Calculated properties

Co6 Ge3 Si3 Zr1 (space group P-6m2), +2.4% biaxial strain parallel to (0001) | GGA-PBEsol | strain energy Es 15.36 meV per atom | average in-plane stress (tensile positive) 8.061 GPa
Cu1 K1 N2 Nb1 (space group P-4m2), +1.6% biaxial strain parallel to (100) | PET-MAD-S 1.6 (machine-learned potential) | strain energy Es 1.385 meV per atom | average in-plane stress (tensile positive) 0.938 GPa
trirutile-type lithium hexafluorotitanate, -1.5% biaxial strain parallel to (001) | PET-MAD-S 1.6 (machine-learned potential) | strain energy Es 1.891 meV per atom | average in-plane stress (tensile positive) -1.966 GPa
orthorhombic tridymite (SiO2) (space group C2221), +4.5% uniaxial strain along [010] | r²SCAN | strain energy Es 6.989 meV per atom | uniaxial tensile stress (negative in compression) 3.635 GPa